Q: What does HSE06 give for the (101) surface of Ba4Zr3TiO12 (P4/mmm) (ending in half a plane of BaO over ZrO2, BaO and TiO2, from the bulk band edges)?
A: The E_vac − E_VBM is 5.6 eV.

Q: What does r2SCAN with HSE06 band edges give for an O_i center in Li3NaSiO4 (I4_1/a)?
A: The (0/+) thermodynamic transition level above the valence band edge is 0.97 eV, the (0/+) thermodynamic transition level below the conduction band edge is 5.50 eV, the (-/0) thermodynamic transition level above the valence band edge is 3.03 eV, the (-/0) thermodynamic transition level below the conduction band edge is 3.44 eV, the (2-/-) thermodynamic transition level above the valence band edge is 4.21 eV and the (2-/-) thermodynamic transition level below the conduction band edge is 2.27 eV.

Q: What does r2SCAN give for GaAuBa (100) (P2_13) (Au termination above Ba)?
A: The scalar surface stress ½ Tr f (positive if tensile) is -0.3 N/m.

Q: What does HSE06 give for BeZnTe2 (010) (Pmn2_1) (ZnTe termination above BeTe, from the bulk band edges)?
A: The E_vac − E_CBM is 2.9 eV.